r2SCAN+D3(BJ) gives solid hydrogen peroxide (HO) (under an applied pressure of 2 GPa) a lowest optical phonon at the zone centre (negative if imaginary) of 109.6 cm⁻¹.